Ca2Cu3Zn14 in R-3m, (21-31) surface by r2SCAN => surface energy 1.20 J/m2